Simulation summary

Si on Hf's site near the interface of monoclinic HfO2(001) on amorphous SiO2, 3.9 Å into the monoclinic HfO2 from interface 1, at a site bonded to 7 O
functional: hybrid DFT (HSE06)
remark: one site in one model; a metastable level; this method missed its lab check; includes rebonding
E_opt(-1→0) above the valence-band top of monoclinic HfO2: 2.32 eV
Franck-Condon relaxation energy in charge state 0 after the vertical transition from -1: 2.67 eV
1D configuration coordinate offset ΔQ, charge states 0/-1: 10.2 amu^½ Å